First-principles data

Compound	Space group	Theory	Result	lab value
Rb3K3CdBr8	R-3m, #166	HSE06	calculated bandgap 4.63 eV	-
Na3YbBr6	C2, #5	r²SCAN+rVV10 shifted to the HSE06 gap	long-wavelength limit of the optical refractive index n∞ 1.74; ε∞ 3.03; RI at 589 nm 1.83; zero-frequency electronic birefringence Δn(0) 0.028; Δn at 589 nm 0.056; direct-transition absorption onset at α = 1 × 10⁴ cm⁻¹ 2.67 eV	-
α-mercuric chromate	-	r2SCAN	modulus of rigidity 14.9 GPa; elastic modulus 38.0 GPa; Poisson's ratio σ 0.28; mass density 6.07 g/cm³; bulk modulus −V(∂P/∂V) 27.1 GPa; AU 0.77	density 6.14 g/cm³
V2CSb	P63/mmc, #194	r2SCAN	color coordinate L* 78; CIE a* 1; yellowness (b*) 7; chroma (C*ab) 7	-